Formula	Symmetry	Case	Theory	Remark	Result	measured
C4H5BrN2O	P-1, #2	under 4 GPa	r2SCAN+D3(BJ)	-	b 6.605 Å; lattice constant c 6.572 Å; ρ_calc 2.502 g/cm3; average nearest-neighbor distance 1.224 Å; shortest center-to-vertex distance in the H coordination polyhedron 1.007 Å; distance from hydrogen to the furthest atom in its first coordination sphere 1.091 Å	-
C22H15Cl2O6P	P1	-	DD-RSH-CAM	-	computed band-gap energy 6.21 eV	-
AuSn2Bi	P4/mmm	-	DFT-r2SCAN	-	volume 25.6 Å³/atom	-
Hf3Ta3Si4	Amm2	-2% uniaxial strain along [100]	DFT-r2SCAN	-	volume 16.5 Å³/atom	-
In2Sb5	R-3m, #166	-	PET-OMAD-S (machine-learned potential)	without LO-TO splitting	highest-frequency Γ mode without LO–TO splitting 102 cm^-1	-
tetragonal MoO2	-	+1.5% (110) biaxial strain	PET-OMat-S (machine-learned potential)	-	strain energy E_s 8.375 meV atom⁻¹; average in-plane normal stress (+ tensile, − compressive) 7.295 GPa	-
Al2BNP2	Cm, #8	-	SevenNet-l3i5 (machine-learned potential)	-	incompressibility 102 GPa	-
Tl2LiMnH6	P-3m1, #164	under 4 GPa	DFT-HSE06	doubtful	computed band-gap energy 0.56 eV	-
MnCoB2	Pmc21, #26	under 6 GPa	DFT-PBEsol	-	near-Fermi-level density of states (DOS, window half-width ≈ 0.4 eV) 0.720 states/eV per atom; spin polarisation of the electronic states near the Fermi level -25.39 %; polycrystalline shear modulus in the Voigt-Reuss-Hill approximation 166.3 GPa; aggregate Young's modulus Y (VRH) 426.4 GPa; highest spin magnetic moment among all atomic sites 1.503 μB; Poisson's ratio ν_H in the Hill approximation 0.282	-
TiVMo2N2	Amm2, #38	-	HISS	-	volume 11.4 Å³/atom	-
AuPd4	I4/mmm, #139	-	PET-MAD-S 1.6 (machine-learned potential)	-	volume 15.5 Å³/atom	-
VO2	I41/amd, #141	-	DFT-HSE06	-	net magnetic moment μ 0.33 μB per atom	-
K2SrTa2O7	I4/mmm, #139	uniaxial strain ∥ [110]: -3%	DD-RSH-CAM	-	computed E_g^dir 5.726 eV	-
AuCl3	P21/c, #14	under 4 GPa	PBE0@PBE	-	computed E_g^dir 3.132 eV	-
CaLaLiIn	F-43m, #216	-	DFT-PBEsol	-	computed band-gap energy 0.00 eV	-
LaCuSTe	R-3m, #166	-	PET-OMat-S (machine-learned potential)	without LO-TO splitting	highest-frequency Γ mode without LO–TO splitting 261 cm^-1	-
WSn2S4Se2	C2/m, #12	-	TM	-	near-Fermi-level density of states (DOS, window half-width ≈ 0.2 eV) 0.534 states/eV per atom	-
Sr2Ta2O7	Cmc21	+1% biaxial strain in the (001) plane	DFT-r2SCAN	-	m_e* 0.77 mₑ	-
Mo3S2Te4	P3m1, #156	-	rev-vdW-DF2	-	volume 23.4 Å³/atom	-
ordered Sc2SSe0.5Te1.5	Imm2, #44	-	DFT-r2SCAN	-	ρ_calc 4.777 g/cm3; average nearest-neighbor distance 2.716 Å; lattice constant a 3.972 Å; b 5.293 Å; lattice constant c 23.34 Å; average first-shell bond length around the Sc site 2.854 Å	-
Ta2Ir2Zn	P4/mbm	-	DFT-r2SCAN	-	volume 16.8 Å³/atom	-
CuVAl	I4mm, #107	-	DFT-PBEsol	-	near-Fermi-level density of states (DOS, window half-width ≈ 0.2 eV) 0.548 states/eV per atom; mean carrier speed at the Fermi energy 3.268 10⁵ m/s	-
CsKAu2Cl8	C2	-	DFT-PBEsol	-	volume 29.6 Å³/atom	-
Rb2Li2ZrS4	C2, #5	-	mBEEF	doubtful: it includes the strain energy of another functional's geometry	ΔH_f -1.50 eV atom⁻¹	-
A15 Cr3Rh	-	-	HISS	-	computed band-gap energy 0.00 eV	band gap 0 eV (A15, a metal, no gap)
Cu2HgIn2Se5	Cm, #8	-	DFT-r2SCAN	-	incompressibility 58 GPa	-
Zr3PtNiZnAl3	P-6, #174	-	DFT-PBEsol	-	ΔH_f -0.74 eV atom⁻¹	-
Sc3In	Pm-3m, #221	-	DFT-HSE06	-	incompressibility 66 GPa	-
Mn2Au3	I4/mmm, #139	+2% (001) biaxial strain	DFT-PBEsol	doubtful	E_MCA (positive: easy axis, negative: easy plane) 0.020 meV atom⁻¹; K_u 0.196 MJ/m³	-
ordered IrNiGe0.5Si0.5	P4mm, #99	-	PBEsol+DMFT	-	largest persistent d-electron local moment in the paramagnet 0.096 μB; largest instantaneous d-shell moment m_inst 0.987 μB; mass enhancement m*/m 1.163	-
Nb2Au3	I4/mmm	-	PET-MAD-S 1.6 (machine-learned potential)	without LO-TO splitting	highest-frequency Γ mode without LO–TO splitting 192 cm^-1	-
InGaS3	R3m, #160	-	vdW-DF2	-	m_e* 0.25 mₑ	-